Within GGA-PBEsol, MnZrO3 (R3c) (remark: not the ground state) is found to have a D$_{calc}$ of 5.384 g/cm3, an average nearest-neighbor distance of 2.055 angstrom, a unit-cell edge length a of 5.373 angstrom, a unit-cell edge length c of 14.37 angstrom and an average Zr-site bond length (6 nearest neighbors) of 2.107 angstrom. Within GGA-PBEsol, Sr2Mn2O5 (P4/mmm) (spins alternating (100) planes) is found to have a D$_{calc}$ of 5.630 g/cm3 and an average nearest-neighbor distance of 2.041 angstrom. ordered Hf$_{0.75}$Ti$_{0.25}$O$_{2}$ (Pmm2) was studied in GGA-PBE, where its D$_{calc}$ equals 8.920 g/cm3, its average nearest-neighbor distance equals 1.997 angstrom, its unit-cell edge length a equals 3.531 angstrom, its lattice parameter b equals 7.133 angstrom, its unit-cell edge length c equals 5.258 angstrom and its average Ti-site bond length (4 nearest neighbors) equals 1.948 angstrom. GaIn$_{2}$BN$_{4}$ (P3m1) was studied in GGA-PBEsol, where its D$_{calc}$ equals 6.329 g/cm3, its average nearest-neighbor distance equals 1.847 angstrom, its unit-cell edge length a equals 3.222 angstrom, its unit-cell edge length c equals 10.69 angstrom and its average In-site bond length (4 nearest neighbors) equals 2.096 angstrom. Within GGA-PBEsol, RuMo$_{3}$Si$_{8}$ (ruthenium molybdenum silicide) (Cmmm) is found to have a D$_{calc}$ of 5.670 g/cm3, an average nearest-neighbor distance of 2.484 angstrom, a unit-cell edge length a of 6.849 angstrom, a lattice parameter b of 14.82 angstrom, a unit-cell edge length c of 3.540 angstrom and an average Mo-site bond length (8 nearest neighbors) of 2.555 angstrom. Within GGA-PBEsol, Pb$_{2}$ZrTiO$_{6}$ (lead zirconium titanium oxide) (Amm2) is found to have a D$_{calc}$ of 7.936 g/cm3, an average nearest-neighbor distance of 2.010 angstrom, a unit-cell edge length a of 7.926 angstrom, a lattice parameter b of 5.770 angstrom, a unit-cell edge length c of 5.943 angstrom and an average Ti-site bond length (6 nearest neighbors) of 2.034 angstrom. RhCu intermetallic (P$\bar{6}$m2) was studied in GGA-PBEsol, where its D$_{calc}$ equals 10.78 g/cm3, its average nearest-neighbor distance equals 2.617 angstrom, its unit-cell edge length a equals 2.637 angstrom, its unit-cell edge length c equals 4.257 angstrom and its average Rh-site bond length (12 nearest neighbors) equals 2.627 angstrom. Within GGA-PBEsol, FePd intermetallic (R$\bar{3}$m) (spins alternating (11-20) planes) is found to have a D$_{calc}$ of 10.19 g/cm3 and an average nearest-neighbor distance of 2.595 angstrom. Within r²SCAN, ZnCd$_{2}$F$_{2}$Br$_{4}$ (P4/mmm) is found to have a D$_{calc}$ of 4.328 g/cm3, an average nearest-neighbor distance of 2.351 angstrom, a unit-cell edge length a of 7.838 angstrom and a unit-cell edge length c of 8.091 angstrom. In experiments on BaMoO3 (Pm-3m), the density is 7.08 g/cm³ (cubic perovskite, theoretical density) and a = 4.04 Å (cubic perovskite). cubic BaMoO$_{3}$ was studied in GGA-PBEsol, where its D$_{calc}$ equals 7.216 g/cm3, its average nearest-neighbor distance equals 2.174 angstrom, its unit-cell edge length a equals 4.015 angstrom and its average Mo-site bond length (6 nearest neighbors) equals 2.008 angstrom. CuP$_{2}$VSe$_{6}$ (C2) was studied in rev-vdW-DF2, where its D$_{calc}$ equals 4.889 g/cm3, its average nearest-neighbor distance equals 2.307 angstrom, its unit-cell edge length a equals 6.266 angstrom, its lattice parameter b equals 10.86 angstrom, its unit-cell edge length c equals 6.821 angstrom and its lattice angle β of the conventional cell equals 107.9 degrees. Within GGA-PBE, Ta2WOs (Fm-3m) is found to have a D$_{calc}$ of 18.50 g/cm3, an average nearest-neighbor distance of 2.779 angstrom, a unit-cell edge length a of 6.417 angstrom and an average W-site bond length (8 nearest neighbors) of 2.779 angstrom. When Fe3Pt (Pm-3m) is measured, a = 3.73 Å (L1_2, ordered, below 850 C). Within GGA-PBEsol, L12 Fe3Pt (Pm-3m) is found to have a D$_{calc}$ of 12.17 g/cm3, an average nearest-neighbor distance of 2.596 angstrom, a unit-cell edge length a of 3.672 angstrom and an average Pt-site bond length (8 nearest neighbors) of 2.596 angstrom. Hg2SeTe (P3m1) was studied in DFT-LDA, where its D$_{calc}$ equals 8.196 g/cm3, its average nearest-neighbor distance equals 2.671 angstrom, its unit-cell edge length a equals 4.426 angstrom, its unit-cell edge length c equals 7.258 angstrom and its average Hg-site bond length (4 nearest neighbors) equals 2.716 angstrom. When unstrained CaF2 (fluorite, Fm-3m) is measured, the density is 3.1 g/cm³. CaF$_{2}$ (calcium fluoride) (Fm$\bar{3}$m) (-1.2% biaxial strain in the (001) plane) was studied in GGA-PBEsol, where its D$_{calc}$ equals 3.317 g/cm3, its average nearest-neighbor distance equals 2.333 angstrom, its shortest Ca nearest-neighbour distance equals 2.333 angstrom, its distance from Ca to its farthest first-shell neighbor equals 2.333 angstrom and its relative change in the (001) interplanar spacing equals 0.700 %. Within PBE+D3(BJ), HfSnP$_{2}$I$_{2}$ (Pm) is found to have a D$_{calc}$ of 6.151 g/cm3, an average nearest-neighbor distance of 2.682 angstrom, a unit-cell edge length a of 6.069 angstrom, a lattice parameter b of 3.873 angstrom, a unit-cell edge length c of 7.042 angstrom and a lattice angle β of the conventional cell of 91.30 degrees.